Computed values

| compound | space group | method | remark | net magnetic moment [μB per atom] |
|---|---|---|---|---|
| BiMgZnInO6 | R3, rhombohedral | r²SCAN | - | 0.00 |
| Sr2Cd2SbAsF2 | Pmma, orthorhombic | r²SCAN | - | 0.00 |
| Nd2PtSi3 | P6_222, hexagonal | r²SCAN | 4f moments left out | 0.00 |
| SrAg2F8 | I422, tetragonal | r²SCAN | - | 0.00 |